First-principles data

When Cl on C's site next to Mg on Si's site in 4H-SiC (P63mc) (4H polytype, charge -1, C1 symmetry) is calculated with r2SCAN, the average distance between the defect Mg atom and 3 neighboring C atoms is 2.020 Å and the total spin magnetic moment is 0 Bohr magnetons.